Simulation summary

When the reaction Mo(NtBu)2(NMe2)2 → Mo(NtBu)2(NMe2)* + NMe2* (Mo(NtBu)2(NMe2)2 = bis(tert-butylimido)bis(dimethylamido)molybdenum) at a full inhibitor layer of pyridine (bound by pyridine → C5H4N* + ½ H2; 4.5 per nm²), less one molecule per cell, on bare TiN(100) (1.78 nm² cell) is calculated with optB88-vdW//r²SCAN+rVV10 (remark: not checked against measurements; from a constrained structure, not a true saddle), the transition-state energy (relative to the separated reactants) is 0.36 eV, the activation barrier (from the adsorbed state) is 1.33 eV and the shift of the transition-state energy by the inhibitor (inhibited less uninhibited surface, each at its best site) is 2.98 eV.

We ran ωB97M-V/SMD//B3LYP-D4 with 12 explicit outer waters on the aqueous equilibrium [MoO3(O2)]²⁻ + H2O2 ⇌ [MoO2(O2)2]²⁻ + H2O (ligand, in any protonation state: peroxide) (remark: not checked against measurements, and ωB97M-V/SMD's mean absolute error on binding constants is 1.8 log units) and found that its log10 of the equilibrium constant at 25 °C is 5.4 and its standard Gibbs energy of reaction at 25 °C is -30.8 kJ/mol.

We ran GGA-PBEsol on rutile TiO2 with 1 Al for Ti and 1 Ta for Ti in 8 formula units (lowest arrangement found, (101) film clamped to the lattice of MoO2, space group P1, the ideal rutile cell's axes) (remark: not checked against measurements; for one orientation of the dopants; undoped rutile TiO2 comes out much too soft; includes local shifts around the defects) and found that its mean polar displacement of Ti along a is 0.044 Å, its mean polar displacement of Ti along b is 0.005 Å, its mean polar displacement of Ti along c is 0.016 Å and its ionic polarization from formal charges is 5.8 μC/cm².

We ran r²SCAN with half a core hole on an O atom (neighbours Ga at 1.84 Å (which has 4 O), Zn at 1.88 Å (3 O), Ga at 1.98 Å (3 O); 3.1 Å from the defect) at an O vacancy (charge 0; the missing O was bonded to 1 Ga and 2 Zn; nearest metals Ga at 1.5 Å, Zn at 1.7 Å, Zn at 2.8 Å, In at 3.1 Å and Ga at 3.6 Å) in reduced-density amorphous InGaZnO4 (ρ = 4.75 g cm⁻³) (spectrum broadened by 1 eV, photon energies calibrated using the experimental ZnO peak) (remark: not checked against measurements; a learned potential made the glass) and found that its peak cross-section of the O K-edge absorption (1st of 2 peaks) is 1.27 Mb and its peak cross-section of the O K-edge absorption (2nd of 2 peaks) is 1.16 Mb.

We ran transition-state theory on rev-vdW-DF2//r²SCAN+rVV10 on the reaction MoCl5 → MoCl4* + Cl* at a full inhibitor layer of acetic acid (bound by AcOH + OH* → C2H3O2* + H2O; 3.9 per nm²) on amorphous Ta2O5 with 4.7 OH per nm² (1.27 nm² cell, gas at 10 Pa) (remark: not checked against measurements; a lower path may exist; from a constrained structure, not a true saddle; one patch of a glass that a learned potential made; the reference layer relaxed to a lower form; the slab has a lower form; the top may be a constrained point on the way into the layer; with estimated vibrations) and found that its log10 of the rate constant of the reaction from the adsorbed state in s⁻¹ (400 °C) is 3.7.

We ran HSE on P on the Ge site neighboring the Si vacancy in zinc-blende Si0.5Ge0.5 (an ordered alloy, charge -1, spin 1, about C3v symmetry, nucleus: P with 3 Si at 2.30 Å, part of the defect, 3.72 Å from the atom with the most spin) (remark: the ground state is unsure) and found that its net spin on the atom (in its Voronoi cell) is 0.014 electrons, its net s spin on the atom (in its PAW sphere) is -0.001 electrons, its net p spin on the atom (in its PAW sphere) is 0.001 electrons and its net d spin on the atom (in its PAW sphere) is 0.002 electrons.

We ran r²SCAN+rVV10 on the reaction O-[C4H12NSi]* + Hf(NMe2)4 → O-Hf(NMe2)3* + [C4H12NSi]NMe2 (Hf(NMe2)4 = tetrakis(dimethylamido)hafnium) at a full inhibitor layer of bis(dimethylamino)dimethylsilane (bound by SiMe2(NMe2)2 + H* → SiC4H12N* + C2H7N; 1.4 per nm²) on Cu2O(100) with 5.6 bridging OH/nm² (model of native copper oxide) (A = 1.43 nm² per cell) (remark: an unconfirmed saddle; other bonds change too) and found that its Bader charge of the reacting O atom at the transition state is -1.48 e, its Bader charge of the reacting Si atom at the transition state is 3.11 e, its Bader charge of the reacting Hf atom at the transition state is 2.43 e and its Bader charge of the reacting N atom at the transition state is -1.25 e.

We ran r²SCAN on self-trapped holes (a peroxide at charge +2) in amorphous In2O3 (on atoms within a few Å of an O site at the top of the valence band, originally bonded to In at 2.14 Å, In at 2.21 Å, In at 2.31 Å, In at 2.31 Å, Fermi level at the conduction band minimum, against the perfect film) (remark: a learned potential made the glass; not checked against measurements, and a related check on crystals missed; one site in one model; the holes would rather be in the valence band) and found that its formation energy (charge +2) is 1.91 eV.

When gaseous Ir(SiH2Cl)Cl2 is calculated with ωB97M-V//ωB97X-D3(BJ), the ground-state spin multiplicity is 3.

We ran HSE on Se on the O site in monoclinic HfO2 (O site surrounded by 4 Hf atoms averaging 2.20 Å away, m_tot(q = +5) = 1 μB, m_tot(q = +4) = 0 μB) (remark: it has rearranged away from the named sites; one charge is never the lowest (negative U); an unsure charge correction) and found that its mass-weighted displacement ΔQ between the charge states (+5/+4) is 2.62 amu^½ Å and its largest displacement of an atom between the charge states (+5/+4) is 0.12 Å.

We ran r²SCAN+rVV10 on the band of the antisymmetric Mo-Cl stretch of Cl bonded to Mo (one mode per cell) at the reacting site after the step O-MoCl4* + NH3 → O-MoCl3(NH2)* + HCl (earlier: MoCl5 binds at O-H and loses Cl as HCl) on hydroxylated α-cristobalite SiO2(101) (single silanols, 4.9 OH/nm²) (in-plane cell area of 1.6 nm²) (remark: such values missed their lab check in r2SCAN+rVV10; the product may have lower forms) and found that its harmonic wavenumber is 413 cm-1 and its harmonic wavenumber with D in place of H is 414 cm-1.

When a full inhibitor layer of ethanol (bound by EtOH + OH* → C2H5O* + H2O) on a-TiO2 with a surface OH coverage of 4.1 per nm² (lateral cell area 1.46 nm², 4.1 molecules per square nanometre) is calculated with optB88-vdW//r²SCAN+rVV10 (remark: r2SCAN+rVV10 missed its lab check on layers' densities and losses; one patch of a glass that a learned potential made; sensitive to the site), the mean reaction energy per molecule is -0.23 eV and the reaction energy of putting back the most weakly held molecule is -0.07 eV.

We ran collision-limit rate theory on r²SCAN-D4//ωB97X-D3(BJ) on the gas-phase ligand exchange ZrF4 + Al(CH3)3 → Zr(CH3)F3 + Al(CH3)2F (remark: not checked against measurements; no saddle was found, and the real rate may be far lower; the pair may be trapped as a complex) and found that its log10 of an upper bound on the rate constant in cm³ molecule⁻¹ s⁻¹ (100 °C, high-pressure limit) is -10.9, its log10 of an upper bound on the rate constant in cm³ molecule⁻¹ s⁻¹ (200 °C, high-pressure limit) is -10.3, its log10 of an upper bound on the rate constant in cm³ molecule⁻¹ s⁻¹ (300 °C, high-pressure limit) is -10.0 and its log10 of an upper bound on the rate constant in cm³ molecule⁻¹ s⁻¹ (400 °C, high-pressure limit) is -9.8.

When the gas-phase dissociation MoO2Cl(OiPr) → MoO2(OiPr) + Cl is calculated with B2GP-PLYP-D3(BJ)//ωB97X-D3(BJ) (remark: not checked against measurements), the bond dissociation energy at 0 K is 4.46 eV.

When removal of one neutral CO fragment from the free FeI2(CO)⁻ ion to leave FeI2⁻ is calculated with ωB97M-V//ωB97X-D3(BJ) (remark: not checked against measurements), the dissociation energy at 0 K is 0.75 eV.

When HCOOH* → HCO* + OH* on Mo(110) precovered with 10.7 F atoms/nm² (in-plane cell area 1.12 nm²) is calculated with harmonic transition-state theory on r²SCAN+rVV10//rev-vdW-DF2 (remark: the same calculation in rev-vdW-DF2 missed its lab check on clean surfaces' barriers; the layer rearranges into a higher form than its reference, and a lower one may exist; the layer has a lower arrangement that the search missed; the barrier may be too high, as the path starts above the reactants' lowest state), the log10 of the forward rate constant in s⁻¹ (200 °C) is 7.9, the log10 of the forward rate constant in s⁻¹ (300 °C) is 8.8, the log10 of the forward rate constant in s⁻¹ (400 °C) is 9.5 and the log10 of the backward rate constant in s⁻¹ (300 °C, per site at unit coverages) is -6.6.